{"formula": "pair of neutral P and Mn atoms in vacuum", "case": "lowest electronic state found, the interaction energy over the bare nuclei's repulsion", "xc": "scalar-relativistic r²SCAN", "remark": "not checked against measurements", "screening function (0.2 Å apart)": 0.268, "screening function (0.25 Å apart)": 0.214, "screening function (0.3 Å apart)": 0.169, "screening function (0.35 Å apart)": 0.133, "screening function (0.4 Å apart)": 0.107, "screening function (0.45 Å apart)": 0.0871}